DFT results

With SCAN, we obtain for AlB2P2As (I-4m2, No. 119) (remark: doubtful) a me* of 0.40 m_0. With r2SCAN, we obtain for the CrB(1 0 0) surface (Cmcm, No. 63) (film thickness 5.8 Å) a mean density of states in a window of roughly ±0.2 eV centred on EF of 0.814 states/eV per atom. Calculations on AgIn2AsTe2 (I-4m2, No. 119) with PBEsol (remark: doubtful: it relaxed to a cell whose proportions differ from the given one's by over 8%) yield an isotropic shear modulus μ (Hill approximation) of 16.84 GPa, a VRH-averaged elastic modulus E of 45.21 GPa, a ν_VRH of 0.342, a longitudinal acoustic velocity (polycrystalline average) of 3.454 km/s, a transverse sound velocity vt of the polycrystalline aggregate of 1.691 km/s and an elastic Debye temperature θD of 179.3 K. Calculations on SnPb3 (I-42d, No. 122) with MGGAC yield a mean density of states in a window of roughly ±0.4 eV centred on EF of 0.518 states/eV per atom. Calculations on a neutral Ge interstitial (Ge_i) in Sc3Ge4 (Cmcm, No. 63) (supercell size: 42 atoms, chemical potential limit: Ge-rich) with PET-OMAD-S (machine-learned potential) yield a defect formation enthalpy ΔHf of 1.50 eV. Calculations on a substitutional Ru impurity at the Ta site (RuTa) in 1T-TaS2 (substitution level 1/9) with HSE06 (remark: doubtful: it includes the strain energy of another functional's geometry) yield an energy of substitution of 1.03 eV. Calculations on RbScTe2 (R-3m) with HSE06 yield a calculated band gap Eg of 1.64 eV. Calculations on Hf4SnC2As (P-6m2, No. 187) with PBEsol yield a mean density of states in a window of roughly ±0.4 eV centred on EF of 0.340 states/eV per atom. Calculations on B substituting for C in MgCN2 (P63/mmc) (25% B) with PBEsol (remark: doubtful) yield a total spin moment ms of the cell of 0.302 μ_B and a largest on-site spin moment of 0.084 μ_B. Calculations on a substitutional Hf impurity at the Y site (HfY) in YNiAl5 (P4/mmm, No. 123) (substitution level 1/4) with TM yield a mean density of states in a window of roughly ±0.4 eV centred on EF of 0.332 states/eV per atom. Calculations on the TaSi2C3(1 0 0) surface (I-4m2, No. 119) (film thickness 7.9 Å) with PBEsol yield a mean density of states in a window of roughly ±0.2 eV centred on EF of 0.460 states/eV per atom. Calculations on the (001) surface of MgPd2As (Pnma) (11.2 Å film) with HSEsol (remark: doubtful: it includes the strain energy of another functional's geometry) yield a specific surface energy of 1.16 J m⁻².